PBE0-D3(BJ) gives the gas-phase reaction BCl2(NHiPr) → BCl2(NH2) + propene (remark: not checked against measurements) a single-step enthalpy barrier at 298 K of 317.9 kJ/mol and a single-step entropy of activation, ΔS‡, at 298 K and 1 bar of 13 J/(mol K).